DFT results

free-standing (101) slab of polar orthorhombic (Pca21) HfO2 with 8 cation layers, polar axis c, with 1 × (O replaced by N on the positive face and O replaced by F on the negative face) per 36 Å² cell | r2SCAN on r2SCAN+rVV10 geometries (remark: not checked against measurements; the bare film is only metastable) | energy change from the bare film (per pair of charges put on the faces, taking up HF and NH3 and giving off H2O, negative if favorable): -0.461 eV
free-standing (011) slab of polar orthorhombic (Pca21) ZrO2 with 12 cation layers, polar axis c, 1×2 cell, with 1 × (O²⁻ added on the positive face and O²⁻ taken off on the negative face) per 76 Å² cell | PBEsol on r2SCAN+rVV10 geometries (remark: not checked against measurements; the bare film is only metastable) | ΔE per added surface charge pair vs. the bare slab (ΔE < 0 is favorable): -3.126 eV
free-standing (101) slab of polar orthorhombic (Pca21) Hf0.5Zr0.5O2 with 8 cation layers, polar axis c, Hf and Zr in alternate planes, with 4 H2O taken up on each face and 1 × (H⁺ taken off on the positive face and H⁺ added on the negative face) per 37 Å² cell | LDA on r2SCAN+rVV10 geometries (remark: not checked against measurements; the bare film is only metastable) | ΔE per cell for H2O uptake by the bare film (ΔE < 0 is favorable): -14.279 eV